Q: What does HSE06 with spin-orbit coupling give for imiterite (Ag₂HgS₂)?
A: The offset of the lowest direct bandgap above the fundamental bandgap (HSE06 hybrid functional with spin–orbit interaction) is 0.00 eV and the HSE06 energy gap without minus with spin-orbit interaction is 0.01 eV.

Q: What does r²SCAN+U give for KBaFeO3 in Cmce?
A: The D_calc is 4.33 g/cm³ and the formation energy ΔE_cp relative to the most competing phases is -51 meV/atom.

Q: What does DFT-r2SCAN give for Ba₃ThSe₇ in Imm2?
A: The mean atomic volume is 32.2 Å^3/atom.

Q: What does PBE0 give for BaC₄O₄ in I4/mcm?
A: The calculated bandgap is 4.94 eV.

Task: estimate the r²SCAN+U result for Ba₂YMoO₆ in Immm.
Answer: mean atomic volume 14.9 Å^3/atom

Task: estimate the DFT-r2SCAN result for Pt₃B₂ in R3̄c.
Answer: E_f -0.25 eV per atom

Task: estimate the DFT-r2SCAN result for RuBe₃ in P6₃/mmc.
Answer: shear modulus 48 GPa and Young modulus 132 GPa

Task: estimate the DFT-r2SCAN result for RbSnI₃ in Pnma.
Answer: shear modulus 7 GPa and Young modulus 18 GPa

Q: What does DFT-HSE06 give for CsMnTe2 in I-4m2?
A: The net magnetization is 1.00 μB per atom.

Q: What does r²SCAN+rVV10 give for FeCoPt₂ in P4/mmm?
A: The E_f is -0.29 eV per atom.

Task: estimate the r²SCAN+rVV10 result for CsFeBr₄ in I4₁/a.
Answer: net magnetization 0.00 μB per atom

Q: What does DFT-r2SCAN give for PaUTi in P63/mmc?
A: The shear modulus is 103 GPa and the Young modulus is 228 GPa.

Q: What does DFT-r2SCAN give for Ti₃Fe₉Ge₄ in Pm3̄m?
A: The net magnetization is 0.13 μB per atom.

Q: What does r²SCAN+rVV10 give for Mg5TeO6(TeO3)2 in R3?
A: The shear modulus is 38 GPa and the Young modulus is 94 GPa.

Q: What does DFT-r2SCAN give for Lu₂Ni₅Zn₁₂ in R3̄m?
A: The mean atomic volume is 14.1 Å^3/atom.

Q: What does r²SCAN+U give for Y₂V₂O₇ in Fd3̄m?
A: The mean atomic volume is 11.4 Å^3/atom.

Q: What does DFT-r2SCAN give for FeCr₃S₆ in P31m?
A: The calculated bandgap is 0.59 eV.

Q: What does r²SCAN+U give for ordered K₀.₅Na₀.₅MnO₂ in Pm?
A: The D_calc is 3.97 g/cm³.

Q: What does DFT-r2SCAN give for Yb₂Ti₂O₇ in Fd3̄m?
A: The calculated bandgap is 0.67 eV.

Q: What does r²SCAN+rVV10 give for Cu₅O₂(SeO₃)₂Cl₂ in P1̄?
A: The D_calc is 4.79 g/cm³, the formation energy ΔE_cp relative to the most competing phases is -11 meV/atom and the cohesive energy (E_coh) is 3.86 eV per atom.

Q: What does r²SCAN+rVV10 give for Cs₂TlGaF₆ in Fm3̄m?
A: The mean atomic volume is 18.8 Å^3/atom.

Q: What does DFT-r2SCAN give for Pt₂Sb in I4/mmm?
A: The D_calc is 14.62 g/cm³, the cohesive energy (E_coh) is 4.95 eV per atom and the N(E_F) is 0.29 per eV per atom.

Task: estimate the DFT-r2SCAN result for La₃Pt₃Bi₄ in I4̄3d.
Answer: net magnetization 0.00 μB per atom

Task: estimate the r²SCAN+U result for CrTaSiO6 in P42nm.
Answer: net magnetization 0.00 μB per atom

Task: estimate the DFT-r2SCAN result for K₂TiS₃ in Amm2.
Answer: mean atomic volume 27.0 Å^3/atom

Q: What does r²SCAN+rVV10 give for RbKPdSe₆ in P4₂/m?
A: The D_calc is 4.61 g/cm³ and the cohesive energy (E_coh) is 3.10 eV per atom.

Task: estimate the DFT-r2SCAN result for Cs2Co2O5 in P-3c1.
Answer: D_calc 3.63 g/cm³ and cohesive energy (E_coh) 4.09 eV per atom

Task: estimate the HSEsol result for PdPtS₂ in P4₂/m.
Answer: net magnetization 0.00 μB per atom

Task: estimate the DFT-r2SCAN result for BaCoO₂ in C2/c.
Answer: D_calc 5.77 g/cm³, formation energy ΔE_cp relative to the most competing phases 82 meV/atom and cohesive energy (E_coh) 5.05 eV per atom

Q: What does DFT-PBE give for V9Ir7 in I4/mmm?
A: The mean atomic volume is 13.9 Å^3/atom.

Task: estimate the DFT-HSE06 result for Ba₂IrTaS₆ in P3̄m1.
Answer: calculated E_g (direct) 1.81 eV

Task: estimate the DFT-PBE result for YScAs in I4/mmm.
Answer: D_calc 5.15 g/cm³, cohesive energy (E_coh) 4.79 eV per atom and N(E_F) 1.11 per eV per atom